Calculated properties

Calculations on LiClF2 (R-3m, No. 166) with r²SCAN+rVV10 yield a theoretical density of 2.54 g cm⁻³, a signed distance to the hull of all other phases (positive above) of 107 meV/atom and a cohesive energy (E_coh) of 2.95 eV/atom.
With DFT (r2SCAN), we obtain for CoNiBeSi (F-43m, No. 216) a theoretical density of 6.61 g cm⁻³, a signed distance to the hull of all other phases (positive above) of 8 meV/atom, a cohesive energy (E_coh) of 4.96 eV/atom and a DOS at EF of 0.21 per eV per atom.
With r²SCAN+rVV10, we obtain for ZrNbAs (I4/mmm, No. 139) a theoretical density of 7.84 g cm⁻³, a cohesive energy (E_coh) of 6.25 eV/atom and a DOS at EF of 0.486 per eV per atom.
With DFT (r2SCAN), we obtain for ThHfO4 (P2/c) a theoretical density of 9.68 g cm⁻³ and a cohesive energy (E_coh) of 7.90 eV/atom.